According to r2SCAN, Zr substituting for Cu (next to 8 Cu) in β1-Cu3Al [Fm-3m] (1 in 24) has a density of states within about 0.4 eV of the Fermi level of 0.371 states/eV per atom.
According to PBEsol, W5Ta3 [Im-3m, cubic] has a density of states within about 0.4 eV of the Fermi level of 0.528 states/eV per atom.
At the HSE06 level, a neutral Ta vacancy (site 2 of 3) in Ta4NbV3C8 [Pmm2] (32-atom cell, from the pure elements) (remark: doubtful: it includes the strain energy of another functional's geometry) shows a formation energy of 4.83 eV.
At the PBEsol level, the (11-20) surface of InBiSe2 [R3m] (6.3 Å film) shows an ionization energy of 4.30 eV.